Crystal	Space group	Case	Theory	Remark	Result
diamond-cubic germanium	Fd-3m, #227	substitutional Au, at the measured lattice, charge -1, atom: Ge with 3 Ge at 2.41 to 2.47 Å and 1 Au at 2.45 Å, 2.5 Å from the defect	PBEsol ΔSCF on r2SCAN geometries	such values missed their lab check; the ground state's spin is unsure; one k-point can split like atoms by about 0.3 eV; less sure, as charge may have moved towards the hole	core-level Ge 2p binding-energy shift (relative to the perfect crystal) -0.41 eV
GeO2 on Ge(001)	-	Ge atom (bonded to 3 O at 1.86 to 1.92 Å; 0.0 Å from the defect's centre; 3.4 Å into the amorphous GeO2 from the interface) at a Ge dangling bond (backed by three O) (charge -1; 3.4 Å into the amorphous GeO2 from the interface) in a stack	r2SCAN ΔSCF on HSE06 geometries	atoms' shifts narrowly missed their lab check; one small model of the interface; includes this model's interface dipole	core-level Ge 2p binding-energy shift (relative to the mean line inside the Ge without the defect) -0.43 eV
heteroepitaxial Si$_{0.5}$Ge$_{0.5}$ on Si(001) constrained to the substrate's in-plane lattice constant	-	Ge atom (bonded to 3 Si at 2.42 to 2.49 Å; 2.0 Å from the defect's centre; 0.8 Å into the Si0.5Ge0.5 from the interface) at a Si vacancy (charge -1; spin moment 1 μB; 2.1 Å into the Si0.5Ge0.5 from the interface) in a stack	r2SCAN ΔSCF on HSE06 geometries	atoms' shifts narrowly missed their lab check; one small model of the interface; the mean of any spin-split line	core-level Ge 2p binding-energy shift (relative to the same atom without the defect) -0.92 eV